First-principles data

Task: estimate the LDA result for a two-dimensional crystal of monoclinic SnGeSe₄ (space group P2₁/m, no. 11) (1 monolayer).
Answer: electron affinity χ 5.58 eV

Q: What does r2SCAN+rVV10 give for a (100)-oriented surface of monoclinic germania (space group C2/m, no. 12) (13.7 Å thick film)?
A: The electron affinity χ is 5.74 eV.

Q: What does r2SCAN give for the (100) surface of YSc2N3 (space group Pmmn) (9.7 Å film)?
A: The electron affinity χ is 2.23 eV.

Q: What does LDA give for a (010)-oriented surface of monoclinic Mg₆S₅Se (space group C2/m, no. 12) (16.6 Å thick film)?
A: The electron affinity χ is 3.86 eV.

Q: What does HSE06 give for a (11-20)-oriented surface of rhombohedral CdZn₄SeTe₄ (space group R3m, no. 160) (8.6 Å thick film)?
A: The electron affinity χ is 3.36 eV.

Task: estimate the LDA result for the (001) surface of IrAsTe (space group P21/c) (15.5 Å film).
Answer: electron affinity χ 4.82 eV

Q: What does HSE06 give for lead at the indium position in a sheet of InSbSe₃ (14.3% Pb-doped) (remark: doubtful)?
A: The electron affinity χ is 5.50 eV.

Q: What does r2SCAN give for the (001) surface of Ca2BN2F (space group Pnma) (5.0 Å film)?
A: The electron affinity χ is 2.20 eV.

Q: What does r2SCAN give for the (100) surface of K2CdSiTe4 (space group I-42m) (4.2 Å film)?
A: The electron affinity χ is 3.14 eV.

Q: What does WC give for a (100)-oriented surface of tetragonal Cs₂CdGeTe₄ (space group I-42m, no. 121) (13.5 Å thick film)?
A: The electron affinity χ is 3.98 eV.

Task: estimate the PBEsol result for a (10-10)-oriented surface of hexagonal cesium magnesium tribromide (space group P6₃/mmc, no. 194) (6.5 Å thick film).
Answer: electron affinity χ 1.51 eV

Task: estimate the SOGGA result for a (110)-oriented surface of monoclinic copper antimony disulfide (space group C2/c, no. 15) (14.7 Å thick film).
Answer: electron affinity χ 4.40 eV
As measured, CuSbS2 (phase not stated) has an electron affinity of 3.43 eV (measured ionisation energy minus 300 K indirect gap, XPS and optical absorption).

Task: estimate the HISS result for a (010)-oriented surface of monoclinic Ga₃NPSb (space group Cm, no. 8) (5.6 Å thick film).
Answer: electron affinity χ 4.29 eV

Q: What does r2SCAN give for the (001) surface of Al2Ge2O7 (space group C2/c) (4.6 Å film)?
A: The electron affinity χ is 2.84 eV.

Task: estimate the HISS result for a (11-20)-oriented surface of rhombohedral KInSbH (space group R3m, no. 160) (6.8 Å thick film).
Answer: electron affinity χ 3.16 eV

Q: What does r2SCAN give for a (100)-oriented slab of CsVS₃ (roughly 10 angstroms thick, using the ordered phase's crystallographic axes, outermost sulfur atoms replaced by oxygen) (remark: doubtful)?
A: The electron affinity χ is 3.43 eV.